Simulation summary

Within transition-state theory on HSE06-D3(BJ)//r²SCAN+rVV10, Mo(C6H6)2 adsorbed on a full inhibitor layer of bis(dimethylamino)dimethylsilane (bound by SiMe2(NMe2)2 + H* → SiC4H12N* + C2H7N; 2.1 per nm²) on amorphous SiO$_2$ with 4.1 OH per 100 Å² of surface (1.45 nm² slab cell, gas phase at 10 Pa) (remark: not checked against measurements; a structure isn't fully relaxed; one patch of a glass that a learned potential made; the slab has a lower form; with estimated vibrations) is found to have a log10 θ$_{mol}$,eq (fractional, non-reactive) at 250 °C of -5.7.
Within transition-state theory on rev-vdW-DF2//r²SCAN+rVV10, (diisopropylamino)silane adsorbed on a full inhibitor layer of butanethiol (bound by BuSH → C4H9* + S* + ½ H2; 2.7 per nm²), less one molecule per cell, on clean W(110) (1.48 nm² slab cell, gas phase at 10 Pa) (remark: not checked against measurements; with estimated vibrations) is found to have a log10 θ$_{mol}$,eq (fractional, non-reactive) at 250 °C of 0.0.
Within transition-state theory on r²SCAN+rVV10, isopropoxodimethylaluminium adsorbed on a full inhibitor layer of acetic acid (bound by AcOH → C2H3O2* + ½ H2; 7.6 per nm²), less one molecule per cell, on clean Ru(0001) (1.57 nm² slab cell, gas phase at 10 Pa) (remark: not checked against measurements; the inhibitors move aside, over an unknown barrier; with estimated vibrations) is found to have a log10 θ$_{mol}$,eq (fractional, non-reactive) at 250 °C of -4.1.
Butyl(dimethylamino)dimethylsilane adsorbed on a-Si$_3$N$_4$ with an areal density of 4.3 per nm² for NH$_2$ and 4.3 per nm² for NH (2.33 nm² slab cell, gas phase at 10 Pa) was studied in transition-state theory on HSE06-D3(BJ)//r²SCAN+rVV10 (remark: not checked against measurements; one patch of a glass that a learned potential made; the slab has a lower form), where its log10 θ$_{mol}$,eq (fractional, non-reactive) at 250 °C equals -7.1.
Within transition-state theory on r²SCAN+rVV10, benzoic acid adsorbed on clean TiN(100) (1.16 nm² slab cell, gas phase at 10 Pa) (remark: not checked against measurements) is found to have a log10 θ$_{mol}$,eq (fractional, non-reactive) at 250 °C of 0.0.
Tetrakis(dimethylamido)hafnium adsorbed on a full inhibitor layer of aniline (bound by aniline → C6H6N* + ½ H2; 2.6 per nm²), less one molecule per cell, on clean Mo(110) (1.54 nm² slab cell, gas phase at 10 Pa) was studied in transition-state theory on r²SCAN+rVV10 (remark: not checked against measurements; with estimated vibrations), where its log10 θ$_{mol}$,eq (fractional, non-reactive) at 250 °C equals -5.4.
Within transition-state theory on r²SCAN+rVV10, bis(2,4-dimethylpentadienyl)ruthenium adsorbed on amorphous Ta$_2$O$_5$ with 4.7 OH per 100 Å² of surface (1.27 nm² slab cell, gas phase at 10 Pa) (remark: not checked against measurements; one patch of a glass that a learned potential made; the slab has a lower form) is found to have a log10 θ$_{mol}$,eq (fractional, non-reactive) at 250 °C of -1.9.
Within transition-state theory on optB88-vdW//r²SCAN+rVV10, thiophene adsorbed on amorphous HfO$_2$ with 6.7 OH per 100 Å² of surface (1.19 nm² slab cell, gas phase at 10 Pa) (remark: not checked against measurements; one patch of a glass that a learned potential made) is found to have a log10 θ$_{mol}$,eq (fractional, non-reactive) at 250 °C of -4.6.
Within transition-state theory on optB88-vdW//r²SCAN+rVV10, H2 adsorbed on a full inhibitor layer of methanethiol (bound by MeSH + OH* → CH3S* + H2O; 4.5 per nm²) on amorphous Al$_2$O$_3$ with 7.2 OH per 100 Å² of surface (1.11 nm² slab cell, gas phase at 10 Pa) (remark: r2SCAN+rVV10 missed its lab check on layers' densities and losses; one patch of a glass that a learned potential made; the slab has a lower form) is found to have a log10 θ$_{mol}$,eq (fractional, non-reactive) at 250 °C of -7.3.
Within transition-state theory on rev-vdW-DF2//r²SCAN+rVV10, bis(ethylcyclopentadienyl)ruthenium adsorbed on a full inhibitor layer of 1-hexyne (bound by BuCCH → C6H9* + ½ H2; 6.1 per nm²), less one molecule per cell, on clean Cu(111) (1.48 nm² slab cell, gas phase at 10 Pa) (remark: not checked against measurements; with estimated vibrations) is found to have a log10 θ$_{mol}$,eq (fractional, non-reactive) at 250 °C of -9.2.
(dimethylamino)trimethylsilane adsorbed on GaN(0001) with 3/4 ML OH and 1/4 ML H$_2$O on the top-layer Ga atoms (1.05 nm² slab cell, gas phase at 10 Pa) was studied in transition-state theory on r²SCAN+rVV10 (remark: not checked against measurements; the polar slab has an unscreened field; the slab has a lower form), where its log10 θ$_{mol}$,eq (fractional, non-reactive) at 250 °C equals -8.1.